Computed values

CuS2SrTeY [Cmcm]; r²SCAN+rVV10 (remark: elastically unstable); elastic constant C44 -13.4 GPa; elastic constant C55 29.4 GPa; elastic constant C66 35.7 GPa
BiFMgO2 [P21/m]; r2SCAN meta-GGA; elastic constant C46 0.5 GPa
Cu3Pt4Si [I4/mmm]; r2SCAN meta-GGA; elastic constant C11 301 GPa; elastic constant C12 176 GPa; elastic constant C13 198 GPa; elastic constant C33 247 GPa; elastic constant C44 90.9 GPa; elastic constant C66 95.6 GPa
AgBi3O10P2 [P1]; r2SCAN meta-GGA; elastic constant C11 92.8 GPa; elastic constant C12 36.9 GPa; elastic constant C13 44.1 GPa; elastic constant C22 132 GPa; elastic constant C23 31.1 GPa; elastic constant C33 122 GPa
MnIn2O4 [Fd-3m]; r²SCAN+U; elastic constant C11 205 GPa; elastic constant C12 122 GPa; elastic constant C44 66.8 GPa
MgMnO6Sc2 [R-3]; r²SCAN+U; elastic constant C15 -10.2 GPa
CuHf3O [Cmcm]; r2SCAN meta-GGA; elastic constant C44 60.7 GPa; elastic constant C55 88.2 GPa; elastic constant C66 111 GPa
Ge2RhY2 [C2/m]; r2SCAN meta-GGA; elastic constant C46 10.0 GPa
La3VO5(OH)3 [P21/m]; r²SCAN+U; elastic constant C44 41.1 GPa; elastic constant C55 43.6 GPa; elastic constant C66 29.2 GPa; elastic constant C15 -2.3 GPa; elastic constant C25 -4.3 GPa; elastic constant C35 -0.9 GPa
Bi4LaRh6 [P-6m2]; r2SCAN meta-GGA; elastic constant C11 175 GPa; elastic constant C12 131 GPa; elastic constant C13 113 GPa; elastic constant C33 185 GPa; elastic constant C44 31.6 GPa
CGeLa2O7 [P-1]; r2SCAN meta-GGA; elastic constant C45 8.4 GPa; elastic constant C46 6.0 GPa; elastic constant C56 -1.0 GPa
AgAsOS [P21]; r2SCAN meta-GGA; elastic constant C44 8.5 GPa; elastic constant C55 7.0 GPa; elastic constant C66 11.4 GPa; elastic constant C15 -3.4 GPa; elastic constant C25 0.3 GPa; elastic constant C35 9.6 GPa